HSE06 gives CdSnSe2 (space group No. 123) a wavenumber of the lowest-lying optical phonon at the Brillouin zone centre (negative if imaginary) of 22.29 cm-1. SG4 predicts that TaNiCuSi2 (space group No. 119) has a wavenumber of the lowest-lying optical phonon at the Brillouin zone centre (negative if imaginary) of 140.7 cm-1. LDA predicts that BSeCl (space group No. 38) (uniaxial strain ∥ [010]: +1%) has a wavenumber of the lowest-lying optical phonon at the Brillouin zone centre (negative if imaginary) of 59.85 cm-1. SevenNet-0 (machine-learned potential) gives IrAsTe (space group No. 31) (-1% biaxial strain parallel to (100)) a wavenumber of the lowest-lying optical phonon at the Brillouin zone centre (negative if imaginary) of 47.44 cm-1. r2SCAN predicts that Sn7C (space group No. 6) has a wavenumber of the lowest-lying optical phonon at the Brillouin zone centre (negative if imaginary) of 27.19 cm-1. Experimentally, La2SiO5 (P21/c) has a refractive index of 1.855 (at 589 nm, middle principal value). PBEsol predicts that La2SiO5 (space group I41/amd) has a wavenumber of the lowest-lying optical phonon at the Brillouin zone centre (negative if imaginary) of -55.35 cm-1, a ⟨ε_∞⟩ of 3.591, a static refractive index n(0) averaged over directions of 1.895 and a linear birefringence (e-ray index minus o-ray index) of -0.060. r2SCAN gives Cs5AuI4 (space group No. 139) a wavenumber of the lowest-lying optical phonon at the Brillouin zone centre (negative if imaginary) of 11.06 cm-1, a ⟨ε_∞⟩ of 2.766, a static refractive index n(0) averaged over directions of 1.663 and a linear birefringence (e-ray index minus o-ray index) of -0.003. HSE06 gives TaNb2Cr2Mo (space group Cmmm) (+2.4% biaxial strain in the (010) plane, other dimensions held) a wavenumber of the lowest-lying optical phonon at the Brillouin zone centre (negative if imaginary) of 74.67 cm-1. PBEsol predicts that Fe3PbSi2 (space group No. 187) has a wavenumber of the lowest-lying optical phonon at the Brillouin zone centre (negative if imaginary) of 113.7 cm-1. PET-MAD-S 1.6 (machine-learned potential) gives NaAlAsH (space group No. 186) (under 6 GPa) a wavenumber of the lowest-lying optical phonon at the Brillouin zone centre (negative if imaginary) of 80.31 cm-1. PBEsol+D3 gives ferroelectric NaNO2 (under 5 GPa) a wavenumber of the lowest-lying optical phonon at the Brillouin zone centre (negative if imaginary) of 170.8 cm-1. PET-OMat-S (machine-learned potential) predicts that SrTa2Pt2 (space group No. 139) has a wavenumber of the lowest-lying optical phonon at the Brillouin zone centre (negative if imaginary) of 97.32 cm-1. HSE06 predicts that BaCa3Te4 (space group P4/mmm) has a wavenumber of the lowest-lying optical phonon at the Brillouin zone centre (negative if imaginary) of 35.27 cm-1. r2SCAN gives NaCd2GaO4 (space group No. 121) a wavenumber of the lowest-lying optical phonon at the Brillouin zone centre (negative if imaginary) of 95.21 cm-1. HSE06 predicts that RhGe2 (space group No. 225) (in the RhSn2 lattice) has a wavenumber of the lowest-lying optical phonon at the Brillouin zone centre (negative if imaginary) of 71.39 cm-1. r2SCAN predicts that RbSbTe2 (space group No. 166) has a wavenumber of the lowest-lying optical phonon at the Brillouin zone centre (negative if imaginary) of 49.46 cm-1.